vacancy-compensated Sr-doped Pca2₁ ZrO₂, Sr on 3.12% of cation sites and vacancies on 1.56% of O sites (film orientation (111), +3% biaxial strain, Zr₃₁SrO₆₃ simulation cell, one quasi-random structure) was studied in r²SCAN+rVV10, where its effective coordination number of Sr equals 6.3, its mean bond length of Sr equals 2.462 Å, its effective coordination number of Zr equals 6.3, its mean bond length of Zr equals 2.148 Å, its effective coordination number of O equals 3.2 and its mean bond length of O equals 2.152 Å.

Within r²SCAN+rVV10, monoclinic HfO₂, space group P21/c, doped with strontium (3.12% of cation sites) and containing 1.56% compensating oxygen vacancies (film constrained in plane to the (111) net of the polar phase, biaxially strained by -1%, own lowest-energy orientation, alloy modeled by one Hf₃₁SrO₆₃ SQS) (remark: the monoclinic phase is strongly distorted) is found to have an effective coordination number of Sr of 5.9, a mean bond length of Sr of 2.399 Å, an effective coordination number of Hf of 6.2, a mean bond length of Hf of 2.109 Å, an effective coordination number of O of 3.2 and a mean bond length of O of 2.115 Å.